CsRb2NpCl6 [P21/c] | r2SCAN+U | net magnetic moment: 0.40 μB per atom
RbCeCuCl₆ [P1̄, triclinic] | r2SCAN+rVV10 | net magnetic moment: 0.00 μB per atom
LaNiPd [P6̄m2, hexagonal] | r²SCAN | net magnetic moment: 0.00 μB per atom
CaPbMnCl₆ [P3̄1c, trigonal] | r2SCAN+U+rVV10 | net magnetic moment: 0.00 μB per atom
AgMnVCl₆ [P3̄1c, trigonal] | r2SCAN+U | net magnetic moment: 0.78 μB per atom
PaV₃O₆ [R3, rhombohedral] | r2SCAN+U | net magnetic moment: 0.20 μB per atom
NiPd₅Zn₄ [P4/mmm, tetragonal] | r²SCAN | net magnetic moment: 0.00 μB per atom
Ca₂CrNi₃P₄ [P4̄m2, tetragonal] | r²SCAN | net magnetic moment: 0.26 μB per atom